Computed values

polar Pca2₁ orthorhombic Hf0.5Zr0.5O2, (101)-oriented film, ε = +3% (biaxial), one Hf16Zr16O64 special quasirandom structure, monodomain, x1 along the long cell axis, x3 along P referenced to fluorite by r²SCAN (remark: not checked against measurements; functionals disagree widely) → piezoelectric constant e33 -3.50 C/m²
monoclinic P21/c ZrO2 doped with 6.25% Ge on the cation sites, in-plane lattice fixed to the polar phase's (001) plane at +3% biaxial strain, most stable orientation of this phase, one Zr30Ge2O64 special quasirandom structure by r2SCAN+rVV10 (remark: not checked against measurements) → computed band gap (counting any defect levels) 4.08 eV
amorphous In2O3, O atom (bonded to 4 In; 3.64 Å from the defect) at an O vacancy (charge +2; the missing O was bonded to 3 In; nearest metals In at 2.4 Å, In at 2.6 Å, In at 2.8 Å, In at 3.8 Å and In at 3.9 Å) by HSE06 on r2SCAN geometries (remark: such values missed their lab check; a learned potential made the glass) → quadrupole coupling C_Q of ¹⁷O -3.02 MHz
the reaction HCHO* → HCO* + H* on Mo(111) by harmonic transition-state theory on r2SCAN+rVV10//rev-vdW-DF2 (remark: the same calculation in rev-vdW-DF2 missed its lab check on barriers) → log10 of the forward rate constant in s⁻¹ (200 °C) 8.6, log10 of the forward rate constant in s⁻¹ (300 °C) 9.5, log10 of the forward rate constant in s⁻¹ (400 °C) 10.1, log10 of the backward rate constant in s⁻¹ (300 °C, per site at unit coverages) 7.7, log10 of the reaction probability per collision from the gas (300 °C) 0.0
Cu (copper) (Fm-3m, No. 225), P–P solute pair (both atoms on Cu lattice sites), 108 atoms in the defect-free supercell by r²SCAN (remark: the two sharing one site, which wasn't tried, may be lower) → P-P distance (in the most stable configuration found) 3.71 Å
wurtzite AlN with Y on 8.33% of the cation sites, (0001) film at -2% biaxial strain, one quasi-random Al44Y4N48 cell, single domain by PBEsol (remark: the same calculation in r2SCAN+rVV10 missed its lab check) → piezoelectric constant d33,f of a clamped film (along its normal) 3.99 pm/V
a-In–Ga–Zn–O with cation ratio In:Ga:Zn = 1:3:6, O atom (bonded to 1 Ga and 3 Zn; 2.85 Å from the defect) at interstitial H (charge -1; as a hydroxyl; nearest metals Zn at 2.5 Å, Ga at 2.5 Å, In at 2.6 Å, Zn at 2.6 Å and Zn at 2.9 Å) by r²SCAN (remark: not checked against measurements; a learned potential made the glass; metals trap two of the electrons, and in HSE06 such forms are almost never as stable as charge +1; includes a lasting rearrangement of the glass; without the cell's charged background, about 0.2 eV higher per unit of positive charge; with the core hole its sign may differ) → initial-state O 1s binding-energy shift (relative to its element's mean in the defect-free film) -0.47 eV, initial-state O 1s binding-energy shift (relative to the same atom without the defect) -0.53 eV
electron-impact cracking of PbBr3 gas to PbBr2⁺ + Br + 2e⁻ by B2GP-PLYP-D3(BJ)//ωB97X-D3(BJ) (remark: not checked against measurements) → thermochemical threshold energy at 0 K 10.13 eV
dissociative electron ionisation of an isolated Ti(SH)4 molecule into Ti(SH)3⁺, neutral SH and 2 outgoing electrons by ωB97M-V//ωB97X-D3(BJ) (remark: not checked against measurements) → thermochemical threshold energy at 0 K 10.83 eV
pseudomorphic Pd/Pt(111) by r2SCAN+rVV10 (remark: this method missed its lab check on wetting; the slab's magnetism may be an artefact; this method wrongly makes the bulk metal magnetic) → energy per atom to add monolayer 1 from the unstrained bulk metal (negative if it wets) -0.07 eV, energy per atom to add monolayer 2 from the unstrained bulk metal -0.04 eV, energy per atom to add monolayer 3 from the unstrained bulk metal 0.01 eV, change in surface energy from the first monolayer, against the bulk metal -0.16 J/m²
hydroxylated monoclinic HfO2(-111) with 2.3 terminal and 2.3 bridging OH/nm², reaction O-H* + Ta(NtBu)(NEt2)3 → O-Ta(NtBu)(NEt2)2* + HNEt2 (first ligand exchange), 1.31 nm² supercell by rev-vdW-DF2//r2SCAN+rVV10 (remark: not checked against measurements) → adsorption energy before reaction (negative if bound) -1.41 eV, reaction energy (from the separated reactants to the separated products) -0.45 eV, reaction energy (from the separated reactants to the separated products, at the best site found) -2.13 eV, reaction energy (from the separated reactants to the adsorbed products, before desorption) -1.49 eV, desorption energy of the gaseous product 1.03 eV
Ga vacancy near the interface of Al2O3 on GaN(0001), 6.1 Å into the GaN from interface 1, the Ga face, (0001), of GaN against Al2O3, at a site bonded to 4 N, Fermi level at the VBM of GaN, against α-Ga by r²SCAN (remark: one site in one model; a broken-symmetry spin state; not checked against measurements) → formation energy (charge +1) 7.44 eV